Simulation summary

RuO$_2$ (ruthenia) (space group No. 136), B diffusing interstitially by PBEsol on rescaled r2SCAN geometries (remark: not checked against measurements; run without spin, though r2SCAN would give the crystal moments) => migration barrier for diffusion along [001] (without zero-point energy) 1.33 eV, migration barrier for diffusion along [001] (with zero-point energy from r2SCAN) 1.29 eV